Calculated properties

Formula	Space group	System	Theory	Remark	Result
Mn₂Ni₃Sb₄	P4₂/m	-	DFT (r2SCAN)	-	maximum local magnetic moment 3.81 μB; saturation magnetisation μ_0M_s 0.00 T; absolute spin polarisation at the Fermi level 0.00 %; lowest energy among non-FM spin configurations, referenced to FM -49 meV per magnetic atom
Hf₉ZrInGa₃C₆Sb	P3m1	-	DFT (r2SCAN)	the magnetic order is undecided	magnetization M 0.0 μB per atom
LiPr₄CuO₈	Cmmm	-	DFT (r2SCAN)	4f moments left out	magnetization M 0.0 μB per atom
LiMoO₂	Pmmn	-	r2SCAN+U	-	E_f -2.0 eV atom⁻¹
Ba4Nd4Cd4HF	I-4	-	r2SCAN+rVV10	4f moments left out; the magnetic order is undecided	magnetization M 0.1 μB per atom
V₁₉Te₁₆	Pm	-	r2SCAN+rVV10	-	E_f -0.5 eV atom⁻¹
YMg₂Au	Cmcm	(130) surface plane	DFT (r2SCAN)	-	work function φ 3.6 eV
Li₄Fe₄V₄O₁₅(OH)	P1	-	r2SCAN+U	-	E_f -2.1 eV atom⁻¹
FeB3	C2/m	-	DFT (r2SCAN)	-	calculated band-gap energy 0.0 eV
V3OsBe8	P3m1	-	DFT (r2SCAN)	-	incompressibility 193 GPa
Co₅Ni₂Pt₅	P-1	(-121) surface plane	DFT (r2SCAN)	-	work function φ 5.0 eV
Ti₂Pd₄Zn	I4/mmm	-	DFT (r2SCAN)	-	volume per atom 15 Å^3/atom
Sr₇BeMn₁₆F₄₈	Cm	-	hybrid DFT (HSE06)	-	E_f -3.2 eV atom⁻¹
CdNiF₆	R-3	-	hybrid DFT (HSE06)	-	calculated smallest direct gap 3.97 eV; calculated band gap in the presence of spin-orbit coupling 3.97 eV
YNi₄In	F-43m	-	DFT (r2SCAN)	-	mass density 8.53 g/cm3; energy above the lowest-energy combination of other phases -19 meV/atom; crystal binding energy relative to isolated atoms 4.55 eV atom⁻¹; density of states at the Fermi level 0.68 per eV per atom
Sn2AsTe	R3m	-	r2SCAN+rVV10	-	E_f -0.1 eV atom⁻¹